According to DFT-r2SCAN, GeB₂S₄ in No. 66 has a mean atoms-in-molecules (AIM) basin volume for Ge of 18.3 Å3, a mean atoms-in-molecules (AIM) basin volume for B of 3.6 Å3 and a mean atoms-in-molecules (AIM) basin volume for S of 23.4 Å3. According to r2SCAN+U, InGaMo₂O₈ in No. 164 has a Mo–O nearest-neighbor distance of 1.72 Å, a Ga–O nearest-neighbor distance of 1.95 Å and an In–O nearest-neighbor distance of 2.90 Å. At the DFT-r2SCAN level, La₂Pt₄AuP₃ in No. 115 shows a cell volume per atom of 19 A^3/atom. According to r2SCAN+U+rVV10 shifted to the HSE06 gap, In₄Ti₃Br₁₂ in No. 8 has a long-wavelength limit of the optical refractive index n∞ of 2.21, a high-frequency dielectric constant of 4.90, a refractive index at a wavelength of 589 nm of 2.13, a zero-frequency electronic birefringence Δn(0) of 0.187, a 589 nm birefringence of 0.485 and an energy at which direct absorption first reaches 1 per micrometre of 1.78 eV. At the DFT-r2SCAN level, Hf₃Ti₂Sn₃ in No. 193 shows a principal EFG component Vzz at the Hf site of -8.04 ×10²¹ V/m², a (Vxx − Vyy)/Vzz at the Hf site of 0.95, an abs(CQ) for Hf of 655 MHz, a highest nuclear quadrupole resonance frequency of hafnium of 127 MHz, a principal EFG component Vzz at the Ti site of -2.65 ×10²¹ V/m² and a (Vxx − Vyy)/Vzz at the Ti site of 0.00. According to DFT-r2SCAN, HfMo₃Mn₈ in No. 156 has an occupation n_5d per Hf atom of 3.2, a centre of gravity of the occupied Hf 5d states with respect to the Fermi energy of -2.25 eV, an occupation n_4d per Mo atom of 5.4, a centre of gravity of the occupied Mo 4d states with respect to the Fermi energy of -2.06 eV, an occupation n_3d per Mn atom of 5.7 and a centre of gravity of the occupied Mn 3d states with respect to the Fermi energy of -2.90 eV. At the r2SCAN+rVV10 shifted to the HSE06 gap level, C₁₃H₁₈N₄O₂S in No. 2 shows an energy at which direct absorption first reaches 1 per micrometre of 4.42 eV, a calculated E_onset − Eg of 0.04 eV, an energy at which direct absorption first reaches 10 per micrometre of 4.55 eV, an α_dir(589 nm) of 0.00 per μm and an ideal solar cell efficiency for a 0.5 μm thick absorber with direct absorption only of 0.0 %. At the DFT-r2SCAN level, Y₄PdGe₈ in No. 25 shows an E_form of -0.7 eV per atom. At the DFT-r2SCAN level, NbVZn4 in F-43m shows an E_form of -0.1 eV per atom. According to DFT-r2SCAN, Hf₂PdGe₂ in No. 12 has an occupation n_4p per Ge atom of 3.0 and a centre of gravity of the occupied Ge 4p states with respect to the Fermi energy of -3.93 eV. At the DFT-r2SCAN level, Y(CN₂)F in No. 63 shows a Pugh's ratio B/G of 1.68, a compressional wave velocity of 6.24 km/s, a shear wave velocity of 3.60 km/s, an average sound velocity of 3.99 km/s, a Debye temperature (ΘD) of 523 K and a glass limit of κ_lat of 1.4 W/m-K. At the DFT-r2SCAN level, Sc₆PtCu₅ in No. 65 shows a bulk resistivity times mean free path along the axis where the product is largest of 16.2 ×10⁻¹⁶ Ω m². At the DFT-r2SCAN level, La₂CuZn₄Ga₃ in No. 115 shows a reflectivity (450 nm) of 52 %, a reflectivity (550 nm) of 54 %, a reflectivity (633 nm) of 53 % and a reflectivity (650 nm) of 53 %. According to DFT-r2SCAN, La2RhIrB2N2 in P-4m2 has a bulk resistivity times mean free path along the axis where the product is largest of 27.1 ×10⁻¹⁶ Ω m². According to DFT-r2SCAN, WRu₄Ga₃ in No. 166 has a principal EFG component Vzz at the W site of -0.82 ×10²¹ V/m² and a (Vxx − Vyy)/Vzz at the W site of 0.00. According to DFT-r2SCAN, TiAuZn in No. 194 has a modulus of elasticity in shear of 49.6 GPa, a Young modulus of 132 GPa, a Poisson ratio (ν) of 0.33, a mass density of 10.8 g cm⁻³, a bulk modulus under hydrostatic loading of 127 GPa and a universal anisotropic index of 0.96.